Task: estimate the GW (G₀W₀@LDA) result for ScInGaN₃ in P3m1 (under biaxial strain of -2.4% in the (101̄0) plane).
Answer: calculated band gap 2.8 eV